TM predicts that HgLiPd8Sb6Sr4 (I-42m) (remark: doubtful: it includes the strain energy of another functional's geometry) has a mixing enthalpy with respect to P-4m2 Sr2LiPd4Sb3 and P-4m2 Sr2HgPd4Sb3 of -3.478 meV per atom.